Q: What does PBE+U give for cubic europium monoxide (Fm-3m) (remark: doubtful)?
A: The near-Fermi-level density of states (DOS, window half-width ≈ 0.2 eV) is 0.132 states/eV per atom and the spin polarisation in the vicinity of the Fermi level is 99.78 %.

Task: estimate the GGA-PBEsol result for the (11-20) facet of hexagonal LuThAl6 (P-6m2) (slab thickness = 12.6 Å).
Answer: near-Fermi-level density of states (DOS, window half-width ≈ 0.2 eV) 0.481 states/eV per atom

Task: estimate the WC result for the (110) facet of CrB-type zirconium monosilicide (slab thickness = 14.0 Å).
Answer: near-Fermi-level density of states (DOS, window half-width ≈ 0.2 eV) 0.625 states/eV per atom

Q: What does GGA-PBEsol give for a (0001) film of cobalt (about 10 Å thick, with copper in place of the outermost cobalt)?
A: The near-Fermi-level density of states (DOS, window half-width ≈ 0.2 eV) is 0.806 states/eV per atom, the spin polarisation in the vicinity of the Fermi level is -57.55 % and the highest spin moment of any atom is 1.647 μ_B.